DFT results

We ran BEEF-vdW on rescaled rev-vdW-DF2 geometries on O at a subsurface interstitial site of Ru(10-10) (the most weakly bound atom of an adsorbed layer of 10.1 O atoms/nm² (7 per cell), with the others left on the surface, most stable site up to 2.15 Å deep) (remark: the same calculation in rev-vdW-DF2 missed its lab check on pure metals) and found that its energy relative to O on the surface is 2.39 eV.